Computed values

- ZrMoGe in Pnma, (210)-oriented surface: RPBE DFT-RPBE adsorption energy E<sub>ad</sub> of molecularly adsorbed N<sub>2</sub> -1.23 eV
- Tb<sub>4</sub>RuGa<sub>12</sub> in Im-3m, (111)-oriented surface: RPBE DFT-RPBE adsorption energy E<sub>ad</sub> of molecularly adsorbed N<sub>2</sub> -0.86 eV
- Nb<sub>7</sub>Te<sub>6</sub> in P-1, (110)-oriented surface: RPBE DFT-RPBE adsorption energy E<sub>ad</sub> of molecularly adsorbed N<sub>2</sub> -0.36 eV
- TaNiGe in Pnma, (210)-oriented surface: RPBE DFT-RPBE adsorption energy E<sub>ad</sub> of molecularly adsorbed N<sub>2</sub> -0.48 eV
- Fe<sub>2</sub>TiSi in Fm-3m, (110)-oriented surface: RPBE DFT-RPBE adsorption energy E<sub>ad</sub> of molecularly adsorbed N<sub>2</sub> -1.33 eV
- hafnium indium carbide MAX phase in P6<sub>3</sub>/mmc, (0001)-oriented surface: RPBE DFT-RPBE adsorption energy E<sub>ad</sub> of molecularly adsorbed N<sub>2</sub> -2.03 eV
- ZrZn in Pm-3m, (110) surface: RPBE DFT-RPBE adsorption energy E<sub>ad</sub> of molecularly adsorbed N<sub>2</sub> -0.96 eV
- PrRu2B in Pnma, (101) surface: RPBE DFT-RPBE adsorption energy E<sub>ad</sub> of molecularly adsorbed N<sub>2</sub> -1.70 eV
- TmRuP in P-62m, (11-21) surface: RPBE DFT-RPBE adsorption energy E<sub>ad</sub> of molecularly adsorbed N<sub>2</sub> -0.42 eV
- FeCo<sub>6</sub>Al<sub>5</sub> in Cmmm, (010)-oriented surface: RPBE DFT-RPBE adsorption energy E<sub>ad</sub> of molecularly adsorbed N<sub>2</sub> -0.35 eV
- PrPd2In in P6_3/mmc, (10-13) surface: RPBE DFT-RPBE adsorption energy E<sub>ad</sub> of molecularly adsorbed N<sub>2</sub> -0.21 eV
- W5Pt3 in Cmmm, (221) surface: RPBE DFT-RPBE adsorption energy E<sub>ad</sub> of molecularly adsorbed N<sub>2</sub> -1.05 eV
- ZrNiSi<sub>2</sub> in Cmcm, (131)-oriented surface: RPBE DFT-RPBE adsorption energy E<sub>ad</sub> of molecularly adsorbed N<sub>2</sub> -0.41 eV
- SrGaGe in P6<sub>3</sub>/mmc, (10-14)-oriented surface: RPBE DFT-RPBE adsorption energy E<sub>ad</sub> of molecularly adsorbed N<sub>2</sub> -0.11 eV
- Y<sub>12</sub>Ni<sub>6</sub>Bi in Im-3, (110)-oriented surface: RPBE DFT-RPBE adsorption energy E<sub>ad</sub> of molecularly adsorbed N<sub>2</sub> -2.25 eV
- MnRu<sub>4</sub>Ga<sub>3</sub> in Im-3m, (110)-oriented surface: RPBE DFT-RPBE adsorption energy E<sub>ad</sub> of molecularly adsorbed N<sub>2</sub> -0.54 eV